Relaxed structures from a DFT study of a Si vacancy near the interface of SiO2 on the polar faces of 4H-SiC (model 3)

They can include metastable forms and reference structures, such as a clean host or a free molecule. Learned potentials proposed many of the starting structures, and made any amorphous part.

A periodic cell (C91H8O62Si118, charge -1, net moment 1 μB), relaxed in r2SCAN:
279
Lattice="11.0972 0 0 -0.4268 11.089 0 -0.2774 0.1456 26.3739" pbc="T T T"
C 4.122 4.503 0.592
C 3.268 7.493 0.575
C 0.034 0.062 0.737
C 8.029 0.796 0.66
C 5.027 1.535 0.686
C 1.955 2.193 0.739
C 10.126 3.022 0.716
C 7.135 3.772 0.667
C 1.151 5.231 0.73
C 6.309 6.717 0.746
C 5.504 9.652 0.662
C 9.295 5.978 0.78
C 0.33 8.184 0.779
C 8.507 8.99 0.808
C 2.413 10.42 0.83
Si 3.713 2.76 1.226
Si 9.768 1.274 1.266
Si 6.735 2.036 1.301
Si 0.723 3.508 1.326
Si 8.848 4.253 1.313
Si 5.848 4.99 1.294
Si 2.863 5.748 1.254
Si 8.026 7.213 1.335
Si 5.008 7.949 1.29
Si 4.186 10.894 1.273
Si -0.107 6.467 1.358
Si 2.026 8.668 1.365
Si 10.225 9.456 1.398
Si 7.171 10.192 1.359
Si 1.622 0.554 1.61
C 9.727 1.288 3.188
C 6.725 2.033 3.188
C 3.72 2.772 3.152
C 0.745 3.511 3.216
C 8.853 4.249 3.204
C 5.857 4.992 3.181
C 2.882 5.742 3.164
C -0.099 6.473 3.239
C 8.014 7.229 3.217
C 5.006 7.953 3.184
C 2.036 8.679 3.249
C 7.162 10.175 3.227
C 4.167 10.9 3.186
C 10.174 9.439 3.272
C 1.612 0.556 3.398
Si 6.298 0.31 3.842
Si 8.438 2.522 3.83
Si 5.434 3.268 3.812
Si 2.456 4.013 3.82
Si 7.574 5.488 3.829
Si 4.581 6.228 3.822
Si 6.721 8.445 3.84
Si 3.341 1.06 3.88
Si 0.309 1.806 3.901
Si 10.564 4.749 3.854
Si 1.609 6.957 3.864
Si 9.724 7.71 3.873
Si 3.74 9.182 3.853
Si 0.764 9.9 3.94
Si 8.877 10.665 3.867
C 6.298 0.309 5.732
C 8.436 2.527 5.724
C 5.44 3.271 5.709
C 2.461 4.016 5.721
C 10.573 4.755 5.744
C 7.577 5.492 5.72
C 4.586 6.233 5.715
C 6.721 8.445 5.729
C 3.737 9.19 5.745
C 3.327 1.06 5.763
C 0.32 1.803 5.777
C 1.61 6.969 5.753
C 9.719 7.713 5.76
C 0.758 9.92 5.809
C 8.867 10.663 5.755
Si 6.723 2.038 6.348
Si 5.865 5.001 6.343
Si 1.609 0.571 6.411
Si 9.713 1.299 6.383
Si 3.739 2.789 6.369
Si 0.758 3.529 6.385
Si 8.863 4.26 6.352
Si 2.886 5.737 6.371
Si -0.097 6.482 6.386
Si 8.007 7.218 6.364
Si 5.015 7.954 6.364
Si 2.038 8.69 6.408
Si 10.142 9.434 6.415
Si 7.154 10.165 6.37
Si 4.168 10.909 6.384
C 6.722 2.036 8.222
C 3.733 2.789 8.246
C 8.87 4.269 8.225
C 5.863 5.005 8.222
C 8.013 7.225 8.242
C 5.013 7.957 8.245
C 1.604 0.576 8.301
C 9.718 1.297 8.251
C 0.763 3.53 8.267
C 2.883 5.744 8.254
C -0.092 6.496 8.269
C 2.031 8.702 8.291
C 10.144 9.443 8.302
C 7.155 10.161 8.252
C 4.157 10.909 8.261
Si 7.155 3.771 8.831
Si 8.012 0.803 8.869
Si 5.005 1.552 8.874
Si 2.041 2.302 8.939
Si 10.143 3.022 8.873
Si 4.155 4.506 8.883
Si 1.177 5.258 8.91
Si 9.297 6 8.878
Si 6.307 6.733 8.864
Si 3.308 7.468 8.906
Si 8.441 8.938 8.925
Si 5.442 9.682 8.89
Si 2.452 10.427 8.938
Si 10.991 0.083 8.951
Si 0.327 8.217 8.95
C 8.011 0.795 10.733
C 4.998 1.551 10.747
C 10.139 3.018 10.735
C 7.159 3.776 10.688
C 6.316 6.74 10.737
C 2.048 2.315 10.849
C 4.149 4.51 10.767
C 1.171 5.265 10.799
C 9.311 6.01 10.756
C 3.302 7.475 10.792
C 8.451 8.933 10.832
C 5.437 9.681 10.771
C 2.44 10.438 10.838
C -0.112 0.097 10.859
C 0.33 8.232 10.865
Si 6.725 2.04 11.285
Si 8.878 4.271 11.308
Si 5.875 5.008 11.301
Si 0.732 3.539 11.424
Si 2.873 5.738 11.425
Si 8.021 7.187 11.438
Si 5.02 7.948 11.384
Si 7.152 10.171 11.396
Si 4.159 10.92 11.421
Si 1.593 0.602 11.513
Si 9.676 1.333 11.47
Si 3.771 2.802 11.487
Si -0.093 6.498 11.464
Si 2.045 8.714 11.498
Si 10.146 9.47 11.528
C 6.737 2.016 13.092
C 8.878 4.299 13.122
C 5.868 5.014 13.113
C 0.467 3.512 13.229
C 2.916 5.902 13.281
C 5.034 7.915 13.253
C 7.14 10.146 13.263
C 4.175 10.906 13.313
C 1.604 0.63 13.404
C 9.632 1.355 13.365
C 3.987 2.681 13.393
C -0.091 6.519 13.379
C 8.021 7.149 13.362
C 2.067 8.726 13.434
C 10.149 9.498 13.481
Si 6.317 0.36 13.78
Si 8.312 2.675 13.849
Si 4.647 6.159 13.841
Si 6.739 8.395 13.843
Si 5.687 3.336 13.896
Si 10.485 4.803 13.901
Si 7.533 5.302 13.882
Si 3.332 1.064 14.019
Si 1.614 6.985 14.032
Si 9.705 7.728 14.017
Si 3.839 9.17 13.964
Si 8.785 10.724 14.018
Si 0.803 10.008 14.074
Si 0.333 1.898 14.151
C 7.183 3.758 15.109
O 6.425 0.585 15.401
O 1.387 2.782 15.428
O 10.197 4.821 15.533
O 4.856 5.944 15.453
H 9.69 7.679 15.5
O 6.668 8.254 15.468
O 3.378 0.826 15.645
O 10.671 1.309 15.588
O 4.179 9.105 15.604
O 8.37 10.565 15.632
O 1.674 7.037 15.688
O 1.055 10.101 15.723
H 7.186 3.741 16.194
Si 5.508 8.727 16.493
Si 7.069 11.071 16.451
Si 0.513 2.129 16.619
Si 1.933 11.141 16.638
Si 4.736 6.014 17.049
Si 10.491 4.7 17.111
Si 1.835 6.546 17.219
O 6.227 9.945 17.288
O 1.397 1.078 17.482
O 7.914 1.15 17.477
O 10.725 3.15 17.533
O 3.218 5.78 17.473
O 5.205 7.502 17.511
O 0.728 5.459 17.557
O 5.555 4.838 17.787
O 2.794 10.459 17.82
O 9.364 5.475 18.004
O 1.756 7.683 18.376
Si 7.611 1.628 18.961
O 7.042 3.14 19.024
Si 5.725 4.062 19.19
Si 9.63 6.202 19.438
O 10.498 7.586 19.447
Si 2.605 10.466 19.419
O 4.469 3.121 19.608
O 6.545 0.638 19.701
Si 0.917 8.13 19.692
O 9 1.586 19.797
O 1.186 9.736 19.797
O 3.849 9.554 19.94
O 8.175 6.589 20.007
O 3.077 0.872 20.072
O 5.955 5.17 20.35
O 10.424 5.105 20.354
O 5.908 7.83 20.527
Si 3.854 2.131 20.747
Si 6.773 6.491 20.788
Si 4.8 8.886 21.056
O 1.382 7.56 21.152
Si 6.288 0.562 21.309
Si 9.05 1.67 21.401
O 5.034 1.509 21.673
O 2.928 3.004 21.743
Si 10.366 4.457 21.829
O 5.593 10.12 21.77
O 9.402 3.165 21.868
O 10.137 0.646 22.007
O 7.608 1.198 22.001
O 2.807 5.653 22.1
O 3.84 8.071 22.063
Si 2.482 7.232 22.293
O 7.116 6.325 22.369
O 0.704 4.093 22.452
Si 2.309 4.205 22.622
O 9.677 5.556 22.776
O 8.735 9.632 23.252
Si 8.278 5.974 23.424
Si 9.5 11.049 23.446
O 2.012 7.58 23.846
O -0.128 11.009 24.115
O 2.73 4.15 24.204
O 8.662 7.271 24.291
Si 8.052 8.732 24.413
O 9.03 0.831 24.462
O 7.817 4.884 24.497
O 6.446 8.611 24.515
O 5.303 4.163 24.595
O 7.127 2.424 24.656
O 4.069 6.404 24.746
O 3.956 9.111 24.672
O 5.963 11.098 24.653
Si 3.161 7.731 25.04
Si 3.925 4.821 25.1
Si 7.59 0.991 25.183
Si 6.773 3.879 25.192
Si 5.381 9.673 25.183
Si 0.82 0.396 25.559
O 1.358 1.972 25.691
O 8.539 9.431 25.779
O 1.747 10.556 25.778
H 4.757 1.663 25.961
H 9.882 3.192 25.992
H 0.818 5.371 26.005
H 6.051 6.861 26.025
H 9.053 6.138 26.066
H 0.051 8.342 26.055

A periodic cell (C91H8O62Si118, charge -2, net moment 2 μB), relaxed in r2SCAN:
279
Lattice="11.0972 0 0 -0.4268 11.089 0 -0.2774 0.1456 26.3739" pbc="T T T"
C 4.128 4.501 0.587
C 3.275 7.492 0.568
C 0.041 0.06 0.731
C 8.036 0.795 0.655
C 5.034 1.534 0.681
C 1.962 2.192 0.734
C 10.134 3.021 0.711
C 7.142 3.771 0.663
C 1.158 5.229 0.725
C 6.317 6.716 0.74
C 5.512 9.652 0.657
C 9.302 5.977 0.774
C 0.337 8.183 0.773
C 8.514 8.989 0.803
C 2.42 10.419 0.824
Si 3.72 2.759 1.225
Si 9.776 1.273 1.265
Si 6.742 2.035 1.3
Si 0.73 3.507 1.324
Si 8.855 4.252 1.311
Si 5.855 4.989 1.292
Si 2.869 5.747 1.252
Si 8.033 7.212 1.333
Si 5.015 7.948 1.287
Si 4.193 10.893 1.271
Si -0.1 6.466 1.356
Si 2.033 8.667 1.361
Si 10.233 9.454 1.396
Si 7.178 10.191 1.356
Si 1.629 0.553 1.607
C 3.727 2.771 3.147
C 9.735 1.287 3.182
C 6.732 2.032 3.182
C 0.752 3.51 3.211
C 8.86 4.248 3.198
C 5.864 4.991 3.175
C 2.889 5.742 3.158
C -0.092 6.471 3.233
C 8.021 7.228 3.211
C 5.013 7.952 3.177
C 2.044 8.678 3.242
C 7.17 10.175 3.221
C 4.174 10.899 3.18
C 10.181 9.438 3.266
C 1.619 0.555 3.392
Si 6.305 0.309 3.841
Si 8.445 2.521 3.829
Si 5.441 3.267 3.812
Si 2.463 4.013 3.82
Si 7.582 5.487 3.828
Si 4.588 6.227 3.822
Si 6.728 8.444 3.838
Si 3.348 1.06 3.879
Si 0.317 1.805 3.9
Si 10.572 4.748 3.853
Si 1.616 6.957 3.864
Si 9.731 7.709 3.872
Si 3.747 9.181 3.852
Si 0.772 9.899 3.939
Si 8.884 10.664 3.866
C 6.305 0.308 5.726
C 8.444 2.526 5.718
C 5.447 3.27 5.703
C 2.469 4.015 5.715
C 10.58 4.754 5.738
C 7.584 5.491 5.714
C 4.593 6.232 5.709
C 1.618 6.968 5.747
C 6.728 8.444 5.722
C 3.745 9.189 5.738
C 8.874 10.662 5.749
C 3.334 1.06 5.757
C 0.328 1.802 5.771
C 9.727 7.712 5.754
C 0.765 9.919 5.803
Si 6.73 2.037 6.348
Si 5.872 5 6.345
Si 1.617 0.57 6.413
Si 9.721 1.299 6.384
Si 3.746 2.788 6.371
Si 0.766 3.528 6.388
Si 8.87 4.259 6.352
Si 2.894 5.737 6.374
Si -0.088 6.481 6.388
Si 8.014 7.217 6.364
Si 5.022 7.953 6.365
Si 2.045 8.689 6.41
Si 10.149 9.433 6.416
Si 7.162 10.164 6.37
Si 4.175 10.908 6.385
C 9.726 1.296 8.245
C 6.729 2.035 8.216
C 3.74 2.788 8.241
C 8.877 4.268 8.217
C 5.87 5.004 8.216
C 2.891 5.744 8.248
C 8.021 7.224 8.235
C 5.021 7.956 8.237
C 7.162 10.16 8.246
C 1.612 0.576 8.296
C 0.771 3.53 8.263
C -0.084 6.494 8.263
C 2.038 8.7 8.284
C 10.152 9.442 8.297
C 4.164 10.908 8.255
Si 7.162 3.771 8.831
Si 8.019 0.802 8.868
Si 5.011 1.552 8.877
Si 2.049 2.302 8.944
Si 10.151 3.021 8.874
Si 4.159 4.507 8.892
Si 1.188 5.258 8.919
Si 9.305 5.999 8.878
Si 6.313 6.732 8.864
Si 3.315 7.466 8.914
Si 8.449 8.937 8.925
Si 5.448 9.679 8.891
Si 2.459 10.425 8.941
Si 10.999 0.082 8.952
Si 0.336 8.215 8.952
C 8.02 0.793 10.726
C 5.004 1.552 10.742
C 10.148 3.016 10.729
C 7.167 3.774 10.681
C 9.318 6.008 10.749
C 6.323 6.739 10.729
C 2.055 2.313 10.845
C 4.154 4.511 10.762
C 1.181 5.264 10.795
C 3.309 7.469 10.782
C 8.459 8.931 10.825
C 5.445 9.68 10.765
C 2.448 10.436 10.833
C -0.104 0.095 10.854
C 0.339 8.23 10.859
Si 6.731 2.039 11.282
Si 8.886 4.269 11.307
Si 5.877 5.005 11.299
Si 0.744 3.541 11.433
Si 8.026 7.183 11.435
Si 5.021 7.944 11.386
Si 7.159 10.169 11.393
Si 4.167 10.921 11.42
Si 1.603 0.603 11.514
Si 9.685 1.333 11.469
Si 3.774 2.811 11.504
Si 2.88 5.731 11.49
Si -0.081 6.491 11.463
Si 2.061 8.706 11.501
Si 10.156 9.466 11.525
C 6.747 2.015 13.085
C 8.884 4.299 13.119
C 5.868 5.015 13.104
C 0.477 3.501 13.228
C 5.049 7.911 13.249
C 2.902 5.805 13.303
C 7.15 10.145 13.256
C 4.183 10.903 13.308
C 1.61 0.626 13.402
C 9.642 1.35 13.362
C 3.978 2.684 13.39
C -0.077 6.515 13.367
C 8.031 7.146 13.354
C 2.073 8.722 13.431
C 10.159 9.493 13.473
Si 6.323 0.359 13.768
Si 8.318 2.674 13.842
Si 4.593 6.142 13.81
Si 6.742 8.388 13.831
Si 5.678 3.333 13.874
Si 10.504 4.798 13.885
Si 7.528 5.299 13.87
Si 3.847 9.161 13.95
Si 3.341 1.073 14.007
Si 1.672 6.936 13.993
Si 9.722 7.717 14.004
Si 8.795 10.72 14.006
Si 0.341 1.896 14.145
Si 0.82 9.996 14.062
C 7.181 3.753 15.098
O 6.433 0.58 15.393
O 1.4 2.77 15.44
O 4.88 5.963 15.434
O 10.213 4.815 15.525
H 9.701 7.673 15.487
O 6.687 8.263 15.462
O 3.387 0.825 15.638
O 10.666 1.315 15.589
O 4.189 9.105 15.597
O 8.383 10.56 15.626
O 1.685 7.043 15.669
O 1.058 10.099 15.719
H 7.18 3.738 16.183
Si 7.077 11.061 16.435
Si 5.517 8.722 16.478
Si 0.519 2.122 16.618
Si 1.938 11.141 16.622
Si 4.745 6.017 17.019
Si 10.511 4.697 17.096
Si 1.85 6.547 17.187
O 6.235 9.941 17.283
O 1.397 1.063 17.484
O 7.92 1.141 17.468
O 10.743 3.152 17.542
O 3.23 5.779 17.464
O 5.218 7.501 17.506
O 0.735 5.472 17.558
O 5.562 4.84 17.773
O 2.806 10.463 17.81
O 9.377 5.465 17.997
O 1.776 7.682 18.361
Si 7.616 1.625 18.945
O 7.046 3.135 19.019
Si 5.732 4.066 19.17
Si 9.647 6.2 19.42
O 10.513 7.584 19.439
Si 2.614 10.467 19.403
O 4.477 3.125 19.604
O 6.553 0.637 19.695
Si 0.936 8.124 19.67
O 9.004 1.583 19.789
O 1.2 9.732 19.792
O 3.86 9.558 19.935
O 8.193 6.592 19.999
O 3.086 0.871 20.069
O 5.968 5.17 20.336
O 10.434 5.109 20.354
O 5.925 7.833 20.521
Si 3.864 2.13 20.737
Si 6.788 6.491 20.77
Si 4.812 8.886 21.044
O 1.398 7.556 21.139
Si 6.296 0.562 21.3
Si 9.055 1.669 21.389
O 5.043 1.509 21.668
O 2.939 3.001 21.739
Si 10.375 4.456 21.822
O 5.603 10.12 21.765
O 9.412 3.162 21.859
O 10.143 0.647 22.001
O 7.616 1.197 21.996
O 2.82 5.65 22.095
O 3.856 8.068 22.053
Si 2.495 7.231 22.279
O 0.714 4.091 22.446
O 7.128 6.321 22.354
Si 2.319 4.204 22.615
O 9.686 5.545 22.782
O 8.742 9.633 23.246
Si 8.284 5.972 23.415
Si 9.507 11.051 23.44
O 2.025 7.58 23.834
O -0.121 11.011 24.109
O 2.736 4.15 24.199
O 8.67 7.272 24.277
Si 8.06 8.733 24.407
O 9.037 0.831 24.457
O 7.814 4.891 24.493
O 6.454 8.612 24.508
O 5.307 4.155 24.592
O 5.971 11.098 24.649
O 7.139 2.426 24.651
O 4.078 6.401 24.74
O 3.965 9.109 24.666
Si 3.17 7.729 25.033
Si 3.931 4.818 25.097
Si 7.598 0.992 25.181
Si 6.777 3.879 25.189
Si 5.389 9.673 25.18
Si 0.827 0.396 25.556
O 1.365 1.972 25.684
O 8.548 9.429 25.773
O 1.754 10.556 25.77
H 4.764 1.663 25.956
H 9.889 3.191 25.987
H 0.825 5.37 26
H 6.059 6.859 26.019
H 0.058 8.342 26.049
H 9.06 6.136 26.06

A periodic cell (C91H8O62Si118, charge -2, net moment 2 μB), relaxed in r2SCAN:
279
Lattice="11.0972 0 0 -0.4268 11.089 0 -0.2774 0.1456 26.3739" pbc="T T T"
C 4.13 4.503 0.593
C 3.277 7.492 0.567
C 0.041 0.061 0.728
C 8.036 0.797 0.653
C 5.034 1.535 0.68
C 1.962 2.193 0.733
C 10.134 3.022 0.709
C 7.141 3.772 0.663
C 1.158 5.23 0.724
C 6.317 6.717 0.739
C 5.512 9.653 0.655
C 9.303 5.977 0.773
C 0.337 8.183 0.771
C 8.515 8.991 0.801
C 2.42 10.419 0.821
Si 3.72 2.76 1.226
Si 9.776 1.274 1.263
Si 6.741 2.036 1.299
Si 0.73 3.508 1.323
Si 8.855 4.253 1.311
Si 5.856 4.991 1.294
Si 2.869 5.748 1.253
Si 8.034 7.213 1.329
Si 5.016 7.949 1.286
Si 4.192 10.895 1.269
Si -0.1 6.467 1.356
Si 2.032 8.667 1.36
Si 10.233 9.455 1.394
Si 7.178 10.193 1.355
Si 1.629 0.554 1.605
C 3.725 2.771 3.146
C 9.734 1.288 3.18
C 6.731 2.033 3.18
C 0.751 3.51 3.209
C 8.86 4.248 3.197
C 5.863 4.991 3.175
C 2.887 5.742 3.158
C -0.093 6.471 3.233
C 8.021 7.228 3.208
C 5.012 7.952 3.175
C 2.042 8.678 3.24
C 7.169 10.175 3.219
C 4.172 10.9 3.177
C 10.181 9.437 3.263
C 1.617 0.555 3.389
Si 6.303 0.309 3.839
Si 8.444 2.521 3.828
Si 5.439 3.267 3.811
Si 2.462 4.013 3.82
Si 7.58 5.487 3.828
Si 4.586 6.226 3.821
Si 6.728 8.443 3.835
Si 3.745 9.181 3.85
Si 3.346 1.06 3.878
Si 0.316 1.805 3.899
Si 10.57 4.748 3.853
Si 1.615 6.957 3.864
Si 9.73 7.708 3.871
Si 0.77 9.899 3.937
Si 8.883 10.664 3.863
C 6.302 0.307 5.721
C 8.441 2.524 5.716
C 5.443 3.269 5.701
C 2.465 4.014 5.715
C 10.578 4.753 5.738
C 7.581 5.489 5.713
C 4.589 6.229 5.706
C 1.616 6.967 5.748
C 6.726 8.441 5.716
C 3.742 9.188 5.734
C 8.873 10.661 5.744
C 3.331 1.059 5.755
C 0.325 1.802 5.77
C 9.725 7.711 5.753
C 0.763 9.919 5.801
Si 6.726 2.036 6.344
Si 5.868 4.998 6.344
Si 1.615 0.57 6.412
Si 9.718 1.297 6.382
Si 3.743 2.787 6.371
Si 0.763 3.527 6.388
Si 8.868 4.257 6.351
Si 2.891 5.735 6.375
Si -0.09 6.48 6.387
Si 8.011 7.215 6.362
Si 5.019 7.95 6.36
Si 2.044 8.689 6.41
Si 10.147 9.432 6.413
Si 7.159 10.161 6.362
Si 4.172 10.907 6.383
C 9.721 1.293 8.246
C 6.722 2.035 8.209
C 3.734 2.787 8.24
C 8.874 4.265 8.217
C 5.864 5 8.216
C 8.017 7.22 8.232
C 5.016 7.949 8.227
C 7.159 10.155 8.232
C 1.609 0.577 8.295
C 0.767 3.527 8.266
C 2.886 5.741 8.251
C -0.087 6.492 8.263
C 2.036 8.701 8.283
C 10.149 9.441 8.294
C 4.16 10.906 8.25
Si 7.158 3.769 8.829
Si 11 0.079 8.949
Si 8.006 0.795 8.852
Si 5.005 1.549 8.878
Si 2.047 2.3 8.947
Si 10.147 3.02 8.873
Si 4.154 4.502 8.899
Si 1.183 5.255 8.921
Si 9.302 5.996 8.877
Si 6.308 6.729 8.862
Si 3.312 7.465 8.912
Si 0.334 8.214 8.948
Si 8.444 8.934 8.918
Si 5.445 9.672 8.88
Si 2.456 10.428 8.944
C 7.993 0.781 10.705
C 4.994 1.552 10.735
C 10.14 3.01 10.733
C 7.164 3.773 10.68
C 6.317 6.734 10.726
C 5.44 9.668 10.738
C 4.146 4.5 10.772
C 1.172 5.26 10.801
C 9.316 6.003 10.75
C 3.302 7.468 10.779
C 8.455 8.927 10.818
C 2.441 10.446 10.833
C -0.103 0.095 10.857
C 2.051 2.316 10.854
C 0.337 8.229 10.853
Si 6.714 2.037 11.274
Si 8.879 4.266 11.309
Si 5.869 5.002 11.299
Si 9.646 1.31 11.412
Si 0.741 3.54 11.439
Si 8.02 7.179 11.428
Si 5.016 7.946 11.384
Si 7.138 10.154 11.382
Si 4.168 10.922 11.444
Si 1.617 0.614 11.533
Si 3.772 2.788 11.528
Si 2.876 5.732 11.488
Si -0.084 6.495 11.462
Si 2.06 8.719 11.492
Si 10.152 9.46 11.514
C 6.726 2.023 13.072
C 8.892 4.289 13.129
C 5.864 5.011 13.104
C 5.036 7.9 13.249
C 7.138 10.127 13.248
C 4.238 10.867 13.247
C 9.521 1.3 13.305
C 0.48 3.483 13.255
C 2.89 5.826 13.303
C 8.028 7.14 13.348
C 1.52 0.701 13.444
C 3.944 2.728 13.418
C -0.071 6.519 13.37
C 2.073 8.76 13.409
C 10.16 9.492 13.462
Si 6.277 0.36 13.751
Si 8.262 2.679 13.836
Si 4.59 6.147 13.81
Si 6.726 8.377 13.817
Si 0.077 1.805 13.886
Si 5.66 3.323 13.871
Si 10.514 4.805 13.891
Si 7.522 5.298 13.869
Si 3.858 9.223 13.926
Si 1.681 6.986 13.981
Si 9.719 7.717 13.995
Si 8.753 10.666 13.97
Si 0.826 10.019 14.059
Si 2.855 1.704 14.424
C 7.163 3.752 15.099
O 6.457 0.596 15.377
O 4.869 5.956 15.436
O 10.818 1.734 15.496
O 2.025 2.768 15.52
O 10.259 4.82 15.537
H 9.696 7.679 15.481
O 6.704 8.268 15.451
O 3.409 0.714 15.637
O 4.202 9.122 15.588
O 8.445 10.646 15.616
O 1.747 7.141 15.651
O 1.026 10.054 15.723
H 7.167 3.735 16.184
Si 7.099 11.088 16.416
Si 0.841 2.264 16.526
Si 5.531 8.74 16.46
Si 1.958 11.045 16.625
Si 4.732 6.038 17.019
Si 10.599 4.775 17.099
Si 1.884 6.698 17.183
O 6.274 9.952 17.26
O 1.409 1.028 17.399
O 7.932 1.159 17.467
O 0.083 3.315 17.5
O 3.207 5.832 17.465
O 5.225 7.519 17.493
O 0.66 5.764 17.556
O 5.527 4.852 17.783
O 2.795 10.409 17.846
O 9.398 5.359 18.046
O 1.843 7.804 18.383
Si 7.609 1.631 18.944
O 7.021 3.134 19.01
Si 5.72 4.078 19.176
Si 9.681 6.178 19.431
O 10.544 7.571 19.433
Si 2.605 10.467 19.44
O 4.465 3.146 19.627
O 6.56 0.629 19.695
Si 0.95 8.151 19.689
O 8.999 1.614 19.788
O 1.181 9.763 19.852
O 8.221 6.587 19.988
O 3.853 9.573 19.985
O 3.08 0.889 20.057
O 5.986 5.182 20.336
O 10.473 5.117 20.391
O 5.949 7.844 20.508
Si 3.862 2.134 20.748
Si 6.813 6.501 20.761
O 1.423 7.56 21.142
Si 4.83 8.88 21.059
Si 6.301 0.555 21.3
Si 9.053 1.681 21.39
O 5.041 1.493 21.664
O 2.94 2.987 21.767
O 5.625 10.113 21.777
O 9.405 3.172 21.869
Si 10.384 4.453 21.852
O 10.141 0.655 21.994
O 7.615 1.204 21.994
O 2.811 5.634 22.102
O 3.89 8.032 22.06
O 7.153 6.339 22.345
Si 2.513 7.22 22.284
O 0.713 4.066 22.481
Si 2.317 4.192 22.637
O 9.699 5.543 22.812
O 8.747 9.638 23.242
Si 8.291 5.983 23.422
Si 9.51 11.058 23.434
O 2.035 7.578 23.834
O -0.118 11.019 24.103
O 2.733 4.149 24.219
O 8.678 7.282 24.284
Si 8.064 8.742 24.406
O 9.039 0.834 24.453
O 7.795 4.909 24.496
O 6.457 8.619 24.504
O 7.151 2.434 24.648
O 5.301 4.143 24.595
O 5.971 11.105 24.648
O 4.084 6.399 24.743
O 3.969 9.11 24.663
Si 3.177 7.729 25.035
Si 3.933 4.818 25.107
Si 7.601 0.996 25.179
Si 6.775 3.881 25.191
Si 5.391 9.677 25.178
Si 0.827 0.398 25.553
O 1.366 1.973 25.683
O 8.547 9.44 25.771
O 1.753 10.556 25.767
H 4.763 1.665 25.955
H 9.89 3.193 25.985
H 0.826 5.371 25.999
H 6.06 6.859 26.018
H 0.058 8.34 26.047
H 9.064 6.136 26.059
